DFT results

silicon, N(i)–Sn(Si) center, charge -1, Cs symmetry, local vibrational mode: the highest of 3; r2SCAN; harmonic wavenumber: 914 cm-1; harmonic wavenumber (64-site cell, one k-point): 918 cm-1; harmonic wavenumber (¹⁵N in place of ¹⁴N at the defect's N): 889 cm-1
amorphous carbon-doped silicon oxide (SiCOH) with a methyl/Si molar ratio of unity (represented by Si22C22O33H66), one H2 molecule, at the bottleneck in one periodic cell, closest contact 2.20 Å between H of the gas and H of the glass, opening centred 1.74 Å from the nearest atom of the undisturbed structure; r²SCAN+rVV10 (remark: the glass is a bond-switching model); length of the hop over the barrier: 4.1 Å; largest net move of an atom of the glass in the hop over the barrier: 1.1 Å; barrier of that single hop from its shallower side (at coarser settings): 0.11 eV; barrier of that single hop from its deeper side (at coarser settings): 0.13 eV
bare Co(0001), reaction MoCl5 → MoCl4* + Cl* at a full inhibitor layer of aniline (bound by aniline → C6H6N* + ½ H2; 2.0 per nm²), less one molecule per cell,, 1.47 nm² cell, gas at 10 Pa; transition-state theory on optB88-vdW//r²SCAN+rVV10 (remark: not checked against measurements; an unconfirmed saddle; its electronic state is in doubt; with estimated vibrations); log10 of the reverse rate constant in s⁻¹ (400 °C): 10.9; log10 of the forward rate per site in s⁻¹, ignoring the reverse reaction (400 °C): 4.1
a-Al2O3 with an OH site density of 7.2 sites/nm², reaction imidazole → N2C3H3* + H* (by N-H scission), simulation cell cross-section 1.11 nm²; rev-vdW-DF2//r²SCAN+rVV10 (remark: r2SCAN+rVV10 missed its lab check on barriers; one patch of a glass that a learned potential made; the slab has a lower form); activation barrier (from the adsorbed state): 1.81 eV; transition-state energy (relative to the separated reactants): 0.36 eV
m-zirconium oxide, point defect S(O), charge state +2, at the O site coordinated by 3 Zr at 2.05–2.16 Å; r2SCAN (remark: such values missed their lab check); initial-state O 1s binding-energy shift from the perfect crystal (one atom 2.1 Å from the defect's centre): 2.58 eV; initial-state O 1s binding-energy shift from the perfect crystal (one atom 2.7 Å from the defect's centre, the lower in value of 2 sorts there): 0.29 eV; initial-state O 1s binding-energy shift from the perfect crystal (one atom 2.7 Å from the defect's centre, the higher in value of 2 sorts there): 0.60 eV; initial-state O 1s binding-energy shift from the perfect crystal (one atom 2.8 Å from the defect's centre, the lower in value of 2 sorts there): 0.42 eV; initial-state O 1s binding-energy shift from the perfect crystal (mean over 2 atoms 2.8 Å from the defect's centre, the higher in value of 2 sorts there): 0.49 eV; initial-state O 1s binding-energy shift from the perfect crystal (one atom 2.9 Å from the defect's centre): 0.41 eV
the reaction SiHOH* → SiOH* + H* on W(110); harmonic transition-state theory on RPBE//rev-vdW-DF2; log10 of the forward rate constant in s⁻¹ (200 °C): 12.8; log10 of the forward rate constant in s⁻¹ (300 °C): 12.9; log10 of the forward rate constant in s⁻¹ (400 °C): 12.9; log10 of the backward rate constant in s⁻¹ (300 °C, per site at unit coverages): 9.2
polar orthorhombic (Pca21) Hf0.5Zr0.5O2 with Sc on 12.5% of the cation sites and Ta on 12.5% of the cation sites, stress-free, one quasi-random Hf12Zr12Sc4Ta4O64 cell; r²SCAN+rVV10; effective coordination number of Sc: 6.6; mean bond length of Sc: 2.153 Å; effective coordination number of Hf: 6.7; mean bond length of Hf: 2.130 Å; effective coordination number of Zr: 6.7; mean bond length of Zr: 2.140 Å
Ca7Ni4Sn13 (P4/m), r2SCAN structure; LAK; product ρλ of resistivity and mean free path (constant mean free path, along a): 50.2 ×10⁻¹⁶ Ω m²; product ρλ of resistivity and mean free path (constant mean free path, along c): 15.8 ×10⁻¹⁶ Ω m²; product ρλ of resistivity and mean free path (constant mean free path, from the conductivity's mean over directions): 29.1 ×10⁻¹⁶ Ω m²
bare NiAl (110) substrate, N atom (bonded to 2 C and Si) of intact adsorbed SiH3(NiPr2), 1.08 nm⁻² coverage; PBEsol ΔSCF on r²SCAN+rVV10 geometries (remark: its lab check passed, but had no case like this; partly dissociated, with a bond stretched by over 18%); core-level N 1s binding energy (from the Fermi level, calibrated to one measured line): 398.21 eV
amorphous indium gallium zinc oxide with an atomic ratio of In:Ga:Zn = 10:1:1, O atom (bonded to 1 In, 1 Ga and 1 Zn; 3.47 Å from the defect) at an O vacancy holding two H (charge +2; as one H on metal and a hydroxyl; the missing O was bonded to 3 In; nearest metals In at 1.8 Å, In at 2.3 Å, In at 2.3 Å, In at 3.2 Å and In at 3.6 Å); r2SCAN (remark: not checked against measurements; a learned potential made the glass; without the cell's charged background, about 0.2 eV higher per unit of positive charge; with the core hole its sign may differ); initial-state O 1s binding-energy shift (relative to its element's mean in the defect-free film): 0.48 eV; initial-state O 1s binding-energy shift (relative to the same atom without the defect): 0.09 eV
isolated system of two neutral neon atoms, lowest-energy electronic solution found, vs. two non-interacting atoms; scalar-relativistic MP2 (remark: the same calculation in r2SCAN missed its lab check on noble gases' repulsion below 80 eV); interaction energy (1.4 Å apart): 5.999 eV; interaction energy (1.5 Å apart): 3.776 eV; interaction energy (1.6 Å apart): 2.376 eV; interaction energy (1.8 Å apart): 0.936 eV; interaction energy (2 Å apart): 0.363 eV; interaction energy (2.2 Å apart): 0.137 eV
chlorine at the Σ17 (530) symmetric grain boundary with tilt axis [001] in body-centred cubic molybdenum, sitting substitutionally on Mo positions, solute excess counted as 3.46 solute atoms per nm²; LAK + Landauer transport (remark: the same calculation in r2SCAN missed its lab check on pure metals' clean boundaries; the solute changed the boundary's structure; may not be converged); specific resistance added to the clean boundary's: 0.452 fΩ m²; specific resistance: 1.39 fΩ m²; mean electron reflection probability: 61.6 %; Landauer conductance per area: 0.4438 ×10¹⁵ S/m²
GeSi3 (P-4m2), H on Ge's site, an ordered alloy, in the growth that favours it most, with chemical potentials relative to the elements of -0.71 eV for H and 0 eV for Ge; r²SCAN with HSE06 band edges (remark: not checked against measurements); formation energy with Fermi level at valence band top (charge 0): 3.92 eV; formation energy with Fermi level at valence band top (charge -1): 4.66 eV; formation energy with Fermi level in mid gap: 3.92 eV
BOC(CH3)(CHC(CH3)(O)) adsorbate on Ru(10-15); rev-vdW-DF2 (remark: this method missed its lab check); formation energy (against BH3(g), H2O(g), CH4(g) and H2(g)): 0.98 eV
osmium (No. 194); PBEsol + Boltzmann transport; phonon-limited resistivity at 673 K (along a): 18.6 μΩ cm; phonon-limited resistivity at 673 K (along c): 12.6 μΩ cm; phonon-limited resistivity at 673 K (averaged over directions): 16.1 μΩ cm
amorphous In-Ga-Zn oxide (In:Ga:Zn = 1:2:1), O atom (bonded to 3 Ga at 1.86 to 1.91 Å), defect-free, quenched sample 4; r²SCAN with semicore states (remark: such values missed their lab check; a learned potential made the glass); quadrupole coupling C_Q of ¹⁷O: 6.13 MHz
the gas-phase ligand exchange HfCl4 + SiH(CH3)3 → HfHCl3 + SiCl(CH3)3; ωB97X-D3(BJ); Hf-Cl distance (reacting bond in the first reactant): 2.31 Å; Hf-Cl Mayer bond order (reacting bond in the first reactant): 1.17; Hirshfeld charge on the Hf in the first reactant: 0.66 e; Si-H distance (reacting bond in the second reactant): 1.49 Å; Si-H Mayer bond order (reacting bond in the second reactant): 0.94; Hirshfeld charge on the Si in the second reactant: 0.36 e
gaseous GaCl3(PMe3), name: trichloro(trimethylphosphine)gallium; binary-encounter-Bethe (BEB) theory on Hartree-Fock orbitals with an ωB97M-V threshold (remark: not checked against measurements); electron-impact ionization rate coefficient (Maxwellian electrons, kT = 2 eV): 4e-16 m³/s; electron-impact ionization rate coefficient (Maxwellian electrons, kT = 3 eV): 3.8e-15 m³/s; electron-impact ionization rate coefficient (Maxwellian electrons, kT = 5 eV): 2.8e-14 m³/s; electron-impact ionization rate coefficient (Maxwellian electrons, kT = 10 eV): 1.5e-13 m³/s
amorphous SiCN:H with a hydrogen content of 39 at.% (simulation cell Si36N22C28H54), reaction Si-H + H2O → Si-OH + H2 of one molecule with one Si-H bond, single representative site, d(Si–H) = 1.49 Å, attacked Si coordination: 1 H + 3 C, leaving H coordination: 1 Si; r²SCAN on r²SCAN+rVV10 geometries (remark: barely checked against measurements; the glass is a bond-switching model; probably about 0.2 eV too low, to judge by coupled cluster on molecules); transition-state energy (relative to the free gas and the empty glass): 1.59 eV; activation barrier (from the molecule's lowest state beside the bond): 1.76 eV
gas-phase reaction BMe2(OiPr) → BHMe2 + Me2CO; CCSD(T)//PBE0-D3(BJ) (remark: not checked against measurements); activation enthalpy at 298 K (one step): 209.0 kJ/mol
RuO4 adsorbed on bare Cu2O(111), coverage 0.81 per nm², intact; r²SCAN+rVV10 (remark: partly dissociated, with a bond stretched by over 18%; a bond of the surface opens); net Bader charge on the adsorbate: -2.08 e; vacuum level shift on adsorption: 0.42 eV; magnitude of the adsorbate's Hirshfeld spin moment: 0.15 μB
Ca/Zr co-substituted GaN in the layered hexagonal phase, kept flat, with cation-site fractions of 25% and 25%, respectively, 0 GPa, Ga24Ca12Zr12N48 quasirandom supercell, single configuration; LDA (remark: not checked against measurements); energy relative to the wurtzite phase: 103.3 meV per formula unit
a-Si:H (10% H, H12Si108 cell), reaction Si-Si + NH3 → Si-NH2 + H-Si of one molecule with one Si-Si bond, at one 2.49 Å bond picked for a low transition state, with the attacked Si bonded to 4 Si, and the leaving Si to 4 Si at angles of 82°, 111° and 132° to the bond, before the molecule comes; r²SCAN+rVV10 (remark: a learned potential made the glass); Bader charge of the attacked Si: -0.03 e; Bader charge of the leaving Si: -0.03 e
Pmn21-HfO2 (polar orthorhombic) as a freestanding (011) slab 5 cation layers thick, indexed on a 3.4 × 5.1 × 3.8 Å cell, with 1 × (OH⁻ added on the positive face and H⁺ added on the negative face) per 43 Å² cell, faces named by its polarization as cut; PBEsol on r²SCAN+rVV10 geometries (remark: not checked against measurements); energy of the crystal that it was cut from relative to the bulk monoclinic (P21/c) phase: 115.1 meV per cation
amorphous SiCN:H with a hydrogen content of 21 at.% (simulation cell Si46N32C26H28), one Ne atom, one cell's bottleneck, ring composition 6 Si, 3 C, 3 N, center 1.47 Å from the nearest unperturbed host atom, shortest guest–host distance 1.87 Å (Ne–H); r²SCAN on r²SCAN+rVV10 geometries (remark: not checked against measurements; the glass is a bond-switching model); barrier to permeation (highest point of the easiest path through the glass, relative to the free gas): 2.06 eV; barrier to diffusion (highest point of the easiest path through the glass, relative to the lowest site): 2.07 eV
the gas-phase dissociative ionization e⁻ + CCl3I → CCl2I + Cl⁺ + 2 e⁻; r²SCAN-D4//ωB97X-D3(BJ); thermochemical threshold energy at 0 K: 15.70 eV
formation of AlCl(OH)2(H2O) and SbH3 from HCl and Al(OH)2(SbH2)(H2O) in aqueous solution, solutes in molecular (undissociated) form, 1 M in pure water, implicit solvation only; DLPNO-CCSD(T)/CBS//B3LYP-D4 plus ωB97M-V/SMD solvation (remark: checked against only a few measurements); Gibbs energy of reaction at 25 °C: -121.7 kJ/mol
amorphous Ga2O3, O atom (neighbours Ga at 1.76 Å (which has 4 O), Ga at 1.80 Å (4 O)), non-defective cell, melt-quench realization 3, spectrum broadened by 1 eV, photon energies calibrated using the experimental ZnO peak; LAK with a full core hole on r²SCAN geometries (remark: not checked against measurements; a learned potential made the glass); peak cross-section of the O K-edge absorption (1st of 4 peaks): 0.94 Mb; peak cross-section of the O K-edge absorption (2nd of 4 peaks): 0.77 Mb; peak cross-section of the O K-edge absorption (3rd of 4 peaks): 0.40 Mb; peak cross-section of the O K-edge absorption (4th of 4 peaks): 0.41 Mb
reaction [Al(N(CH3)2)3]2(g) + Ti(N(CH3)2)2Cl2(g) → TiAl(s) + Al(N(CH3)2)Cl2(g) + 1/2 HN(CH3)2(g) + 13/2 CH3NCH2(g) + 3 H2(g); rev-vdW-DF2 (remark: this method missed its lab check, putting depositions too far uphill); electronic reaction energy: 11.68 eV; reaction free energy with each gas at 1 bar (200 °C): 3.88 eV; reaction free energy with each gas at 1 bar (300 °C): 2.50 eV; reaction free energy with each gas at 1 bar (400 °C): 1.11 eV
Y,F-codoped polar orthorhombic HfO2 (Pca2₁) with Y on 12.5% of cation sites and F on 6.25% of anion sites, σ = 0, one Hf28Y4O60F4 SQS supercell, coherent polarization reversal with polar/spacer layer exchange; PBEsol (remark: not checked against measurements); energy of the reversed state relative to the start, with the dopants left in place: 69.6 meV per formula unit; spontaneous polarization (half the charge switched along c): 49.2 μC/cm²
amorphous InGaZnO4, O atom (neighbours Ga at 1.84 Å (which has 3 O), Zn at 1.97 Å (4 O), In at 2.15 Å (4 O); 2.6 Å from the defect) at an O vacancy holding one H (charge 0; as H on metal; the missing O was bonded to 1 Ga and 2 Zn; nearest metals Ga at 1.7 Å, Zn at 2.1 Å, In at 2.6 Å, Zn at 3.0 Å and Zn at 3.4 Å); HSE06 on r²SCAN geometries (remark: a learned potential made the glass; this form is never the stable one in HSE06); net s spin on the atom (in its PAW sphere): 0.009 electrons; net p spin on the atom (in its PAW sphere): 0.089 electrons
a single Au adatom on bare TiN(100); transition-state theory on RPBE with r²SCAN+rVV10's prefactor (remark: the same calculation in r2SCAN+rVV10 missed its lab check on barriers; the program warned about an electronic state; only a scale, as the barrier is under 3 kT); rate per path of hopping in the easiest direction (250 °C): 4.6e+10 s⁻¹; rate per path of hopping in the easiest direction (400 °C): 7.7e+10 s⁻¹